Computed values

At the HSE06 ΔSCF on r²SCAN+rVV10 geometries level, a C atom (bonded to 2 H, N and C) of intact adsorbed (3-aminopropyl)triethoxysilane on dried a-SiO2 with strained, exposed Si atoms and 1.4 free OH groups per nm² (θ = 0.69 nm⁻²) (remark: its lab check passed, but had no case like this; one small patch, and a learned potential made the glass; the surface is metastable, as it has a lower form) shows a binding energy Eb of the carbon 1s level with respect to the vacuum level of the surface without adsorbates (calibrated to one measured line) of 292.44 eV.
At the rev-vdW-DF2 level, a single bismuth adatom on a bare GaN(10-10) surface (remark: the same calculation in r2SCAN+rVV10 missed its lab check on barriers) shows an activation energy for adatom hopping along the easiest direction of 0.688 eV and an adatom migration barrier for hopping in the second most favorable direction of 1.432 eV.
At the HISS level, a substitutional technetium impurity at the zirconium site in monoclinic ZrO2 (No. 14) (M_tot = 2 μ_B at q = +1, M_tot = 3 μ_B at q = 0) (remark: the host also self-traps holes; from an extrapolated curve; such barriers missed their lab check, and real ones can be far lower) shows a hole capture barrier Eb (classical, CCD, initial charge state q = 0) of 0.17 eV.
According to HSE06//r²SCAN+rVV10, initially bare rutile GeO2(110), after replacing 2.8 O per nm² by S (periodic surface cell, 1.07 nm² in area) (remark: sensitive to the slab's thickness) has an E_vac(modified) − E_vac(unmodified), each relative to the potential deep in the slab of -0.06 eV.
At the r²SCAN ΔSCF level, an O atom (neighbours Ga at 1.87 Å (which has 4 O), Ga at 1.88 Å (4 O), In at 2.09 Å (4 O); 3.1 Å from the defect) at an O vacancy holding one H (charge +1; as H on metal; the missing O was bonded to 2 In and 2 Ga; nearest metals Ga at 1.9 Å, Ga at 2.4 Å, In at 2.4 Å, In at 2.8 Å and In at 3.4 Å) in a-In–Ga–Zn–O with cation ratio In:Ga:Zn = 2:3:1 (remark: not checked against measurements; a learned potential made the glass; without the cell's charged background, about 0.2 eV higher per unit of positive charge) shows a XPS chemical shift ΔEb of the O 1s level relative to its mean in the defect-free film of 0.45 eV.
At the PBEsol ΔSCF on r²SCAN geometries level, a defect pair of a substitutional gallium impurity at the magnesium site and a substitutional boron impurity at the magnesium site in MgO (No. 225) (charge 0, atom: Ga with 4 O at 1.87 to 2.42 Å and 1 B at 1.91 Å, part of the defect) (remark: such values missed their lab check, which had only other elements) shows a ΔEB(Ga 2p) relative to Ga_Mg (q = +1) of -0.90 eV.
At the PBEsol ΔSCF on HSE06 geometries level, an added S atom (bonded to 1 O at 1.64 Å, 1 In at 2.69 Å and 2 Hf at 2.71 to 2.74 Å; 2.6 Å into the amorphous HfO2 from the interface) at an O vacancy with added S (charge +2; 2.6 Å into the amorphous HfO2 from the interface) in a stack of a-HfO2/a-In2O3 stack (remark: atoms' shifts narrowly missed their lab check; one small model of the interface; includes a wider rearrangement of the stack) shows a S 2p3/2 core-level binding energy referenced to the a-In2O3 VBM (calibrated against one experimental line) of 161.84 eV.
According to r2SCAN, an O atom (bonded to 2 Ga and 1 Zn; 2.93 Å from the defect) at interstitial H (charge -1; as H on metal; nearest metals Zn at 1.6 Å, Zn at 1.8 Å, Ga at 2.5 Å, Zn at 3.1 Å and Zn at 3.3 Å) in a-In–Ga–Zn–O with cation ratio In:Ga:Zn = 1:3:6 (remark: such values missed their lab check; a learned potential made the glass; usually not the lowest form at this charge) has a ¹⁷O quadrupole coupling C_Q (eQV_zz/h) of 4.69 MHz and an asymmetry ηQ of the quadrupole coupling tensor of 0.25.
According to RPBE on rescaled r²SCAN geometries, a freestanding 2.96 nm (101) film of Al3Hf (No. 139) (D0₂₂ structure, 33 atomic layers, Al-terminated on both faces with the cut 0.90 Å above the next Al layer) (remark: not checked against measurements; partly reconstructed from the ideal cut) has an E − E_bulk per atom (0 K, μ of excess atoms set to that of metallic Al) of 0.096 eV atom⁻¹ and a 0 K surface excess energy per nominal area with a metallic Al reservoir for off-stoichiometric atoms of 1.31 J m-2.
According to HISS, one H₂O added to a-Ga-Zn-O (Ga:Zn = 1:2), either as a molecule or as 2 OH (at a site beside a void where it rests at charge 0 as two hydroxyls, with O bonded to Ga at 1.90 Å, Zn at 2.03 Å, Zn at 2.44 Å, and O bonded to Zn at 1.99 Å, Zn at 2.05 Å, Zn at 2.36 Å, Fermi level at the conduction band minimum, against water vapour) (remark: a learned potential made the glass; not checked against measurements, and a related check on crystals missed; without dispersion; one site in one model) has a formation energy in charge state 0 of -0.71 eV.
At the r2SCAN level, an O atom (bonded to 2 Ga at 1.80 to 1.82 Å) in amorphous In-Ga oxide (In:Ga = 1:5) (defect-free, quenched sample 5) (remark: such values missed their lab check; a learned potential made the glass) shows a ¹⁷O quadrupole coupling C_Q (eQV_zz/h) of -4.96 MHz and an asymmetry ηQ of the quadrupole coupling tensor of 0.81.
At the LAK with a full core hole on r²SCAN geometries level, an O atom (neighbours Ga at 1.81 Å (which has 4 O), Zn at 1.92 Å (4 O), In at 2.07 Å (5 O)) in a-In–Ga–Zn–O with cation ratio In:Ga:Zn = 3:2:1 (quenched structure 2, no defects, broadening of 1 eV, energy axis shifted so the ZnO peak matches experiment) (remark: not checked against measurements; a learned potential made the glass) shows an O K-edge XAS peak cross-section (1st of 3 peaks) of 0.85 Mb, an oxygen K-edge photoabsorption cross section at peak 2 of 3 of 1.06 Mb and a peak absorption cross section σ_peak at the oxygen K edge (3rd peak out of 3) of 0.45 Mb.
At the optB88-vdW on rev-vdW-DF2 geometries level, an ordered monolayer of the carboxylic acid C12H25NO2 (R-COOH → RCOO* + ½ H2, R = 11-aminoundecyl) on bare W(110) (4.72 molecules per nm², 1 per cell) (remark: not checked against measurements; a carboxylate has bent over, and binds through its carbon too) shows a ΔE_rxn per molecule (vs uncoated surface + gas, negative if favourable) of -3.58 eV.
At the r²SCAN-D4//ωB97X-D3(BJ) level, gaseous CrO2(OEt)2 (name: diethoxodioxochromium) (remark: not checked against measurements; the double hybrid and the other functionals disagree; the ion is at best metastable) shows an AIE of 9.53 eV.
At the r2SCAN level, AlAs (F-43m) with Be on 3.12% of the Al sites (6.8×10²⁰ cm⁻³) (periodic array of neutral dopants, at the undoped r2SCAN lattice, no spin-orbit coupling) (remark: not checked against measurements) shows an rms hole–defect scattering matrix element of the dopant multiplied by supercell volume Ω, for q = 0.55 Å⁻¹ at 0.17 eV from the valence band maximum of 28 eV Å³.
According to RPBE ΔSCF on r²SCAN+rVV10 geometries, a Ti atom (in C6H18N3Ti; bonded to 3 N, and to 3 Pt of the surface) of the adsorbed product of the step Ti(NMe2)4 → Ti(NMe2)3* + NMe2* on bare Pt(111) (coverage 0.94 per nm²) (remark: not checked against measurements; the program warned about the relaxation's electronic state; the product may have lower forms; less sure for a transition metal in a compound) has a core-level Ti 2p3/2 binding-energy shift (relative to Ti bonded to 4 N in gaseous Ti(NMe2)4, after adding the adsorbate-free surface's work function) of 0.06 eV.
At the HSE06-D3(BJ)//r²SCAN+rVV10 level, the reaction Ga(C2H5)3(g) + H* → Ga(C2H5)2* + C2H6(g) (exchange with a surface group; the molecule's C atom bonds to the surface group's H atom, and the rest of the molecule stays on the surface) at a surface N adatom on H-covered AlN(0001) surface with (2×2) periodicity and N adatoms (slab model with a 1.00 nm² lateral cell) (remark: not checked against measurements; a higher saddle may lie on the way; a lower path may exist; the saddle covers only a later part of the step) shows an activation barrier from the start of the path of 1.47 eV and a transition state energy with respect to the isolated reactants of -1.14 eV.
At the r2SCAN level, Au interstitial at the perfect screw dislocation in Si (No. 227) (Burgers vector 1/2⟨110⟩, line along ⟨110⟩, core structure: glide set, reconstructed with a double period, one defect per 15.4 Å of line) (remark: not checked against measurements) shows a charge transition level ε(+1/0) at the dislocation core, relative to the bulk VBM of 0.41 eV, a charge transition level ε(0/-1) at the dislocation core, relative to the bulk VBM of 0.53 eV, a charge transition level ε(+1/0) in the bulk, relative to the VBM of 0.68 eV and a charge transition level ε(0/-1) in the bulk, relative to the VBM of 0.70 eV.
At the r²SCAN-D4//ωB97X-D3(BJ) level, the pre-reactive complex in the gas-phase reaction of Ti(CH3)Cl3 with (CH3)2NNH2 forming Ti(CH3N(CH3)NH)(CH3)Cl2 and HCl (2S+1 = 1) (remark: not checked against measurements) shows an enthalpy change from the free reactants at 298 K of -60.1 kJ/mol.
According to r²SCAN with HSE06 band edges, Ru on Zn's site in wurtzite ZnO (P63mc) has a zero-phonon line for hole capture in charge state +1 of 1.84 eV, a relaxation energy for hole capture in charge state +1 of 0.88 eV, a mean phonon energy of the q → q + 1 hole-capture transition with q = +1 of 59 meV, a HR factor S, lower limit (h⁺ capture, charge state +1) of 14.8, a classical barrier height Eb for nonradiative h⁺ capture at q = +1 of 0.26 eV and a photoluminescence linewidth at 300 K for recombination of a valence-band hole with the defect in charge state +1 of 0.59 eV.
At the HSE06 on r²SCAN geometries level, substitutional Be on the In site at the P-core undissociated 60° dislocation in InP (No. 216) (Burgers vector 1/2⟨110⟩, line along ⟨110⟩, glide plane (111), core structure: glide set, with a 5/7 ring and a single period, one defect per 16.7 Å of line) (remark: the same calculation in r2SCAN missed its lab check in Si; includes the potential of a charged line, which depends on the cell) shows a defect–dislocation binding energy (>0 attractive), Fermi level 63% up the band gap, core charge +1, bulk charge -1 of 0.68 eV and a defect–dislocation interaction energy at defect charge q = -1, with attraction counted as positive of 0.24 eV.
At the HSE06 level, a defect pair of an oxygen monovacancy and a substitutional tungsten impurity at the hafnium site in m-HfO2 (charge 0, spin 1, on the O site with 4 Hf at a mean 2.20 Å, about C1 symmetry, nucleus: W with 6 O at 2.06 to 2.19 Å, part of the defect and with the most spin) (remark: transition-metal guests' couplings missed their lab check; much of the isotropic part may be the PAW potential's error; the PAW potential made test molecules' isotropic parts too large; the orbital term is left out, and may be large; the isotropic part lacks core polarization; in a test radical the isotropic part was over 25% off the all-electron value) shows an A_iso(¹⁸³W) of -144 MHz.
According to HSE06, layered Y-doped Pca2₁ HfO2, Y on 6.25% of cation sites filling adjacent cation planes ⊥ b in turn, with compensating vacancies on 1.56% of O sites (zero stress, Hf30Y2O63 supercell, single domain, axis 1 ∥ long axis, axis 3 ∥ P (fluorite reference)) (remark: not checked against measurements) has a stiffness tensor element c44 of 92 GPa, a stiffness tensor element c55 of 78 GPa and a stiffness tensor element c66 of 121 GPa.
At the PBEsol level, Y/Ta co-substituted Pca2₁ Hf0.5Zr0.5O2 (Y on 6.25% of cation sites, Ta on 6.25% of cation sites) (film constrained in plane to the (001) net of the polar phase, biaxially strained by 0%, own lowest-energy orientation, alloy modeled by one Hf14Zr14Y2Ta2O64 SQS) (remark: not checked against measurements) shows an energy relative to the polar orthorhombic Pca2_1 film of 0.0 meV per formula unit.